First-principles data

1. CrMgK$_2$F$_6$ in #139: vdW-DF-cx+U (remark: doubtful: it includes the strain energy of another functional's geometry) mixing enthalpy with respect to C2/m KCrF$_3$ and C2/m KMgF$_3$ 9.615 meV per atom